Compound  Space group  System  Functional  Remark  Surface energy γ [J/m²]
beta-magnesium arsenide(10-12) slab  P-3m1  -  r²SCAN+rVV10  -  0.75
CdIn2GeAs4  I-4  (110) surface  r²SCAN+rVV10  -  0.72
eta-AuSn4(010) slab  Ccce  -  r²SCAN  -  0.42
K2IrTaO6(110) slab  Fm-3m  -  r²SCAN  -  1.32
GdLuO3  R3c  (0001) surface  r²SCAN  may be polar  1.65
PaRu3B  Pm-3m  (111) surface  r²SCAN  -  2.55
PbHgS(20-1) slab  P21/m  -  r²SCAN+rVV10  -  0.28
Ca2MgZn4ON4(11-5) slab  P21/m  -  r²SCAN  -  1.09
La13Bi11O24Se12(011) slab  Amm2  -  r²SCAN  -  0.78
Hf2TcB2(211) slab  P4/mbm  -  r²SCAN  -  3.10
CsSrAsSe4(100) slab  P21  -  r²SCAN+rVV10  -  0.29
Cs2LiAs7(21-31) slab  R3m  -  r²SCAN+rVV10  perhaps lowered by a distortion  0.24
CsBaSb(0001) slab  P63/mmc  -  r²SCAN  may be polar  0.34
NaZnSnAs(110) slab  P212121  -  r²SCAN  -  0.45
dimolybdenum boride(130) slab  Fddd  -  r²SCAN  -  3.06
CdZn3Se4(100) slab  P21  -  r²SCAN+rVV10  -  0.49
ZnSi2PN5(111) slab  Cmc21  -  r²SCAN  may be polar  2.20
Na5C4S2(0001) slab  P-3m1  terminated at a different atomic plane  r²SCAN  -  0.25
IrAlSi6(02-21) slab  R-3  -  r²SCAN  may be polar  1.31
Cu6AlSi  Pmm2  (211) surface  r²SCAN  -  1.50
Ba4Sr4PbFe4Hf2O16Br6(010) slab  Pmna  -  r²SCAN+U  -  0.06
nitrogen oxide trifluoride(211) slab  Pnma  -  r²SCAN+rVV10  perhaps lowered by a distortion  0.06
calcium bismuth tantalate(112) slab  C2/m  -  r²SCAN+rVV10  -  1.15
Ba4HfTi3O12(100) slab  I4mm  -  r²SCAN  -  1.46